Au<sub>2</sub>Cu<sub>3</sub>, film, in (001) orientation,, about 15 Å thick | DFT-HSE06 | work function: 4.75 eV
HfZrTiPd<sub>2</sub>Ni<sub>2</sub>As<sub>4</sub> (Pm), neutral vacancy on the Hf sublattice (VHf), 44-atom cell, from the pure elements | DFT-r2SCAN | defect formation energy: 3.30 eV
Ga<sub>5</sub>N<sub>2</sub>As<sub>2</sub>Sb(11-20) surface (R3m), 7.4 Å film | WC | theoretical smallest direct gap: 1.146 eV
ZrNi3Ge2 (P63/mmc), (10-10) surface, 3.4 Å film | DFT-PBEsol | surface energy: 1.92 J/m²
CoRhF<sub>6</sub>(11-20) surface (R-3), 12.4 Å film | HISS (remark: doubtful: this k-mesh is coarse for a metal) | ionization potential: 10.05 eV
CdI2-type SiS2 (P-3m1), sheet, 2 layers | DFT (LDA) | mean electron mass: 0.27 electron masses
Cd2Ga8P8SeS (Pm) | DFT-r2SCAN | mean electron mass: 0.16 electron masses
NdAgSn (P6<sub>3</sub>mc) | MS1 (remark: doubtful: it includes the strain energy of another functional's geometry) | energy of formation: -0.61 eV per atom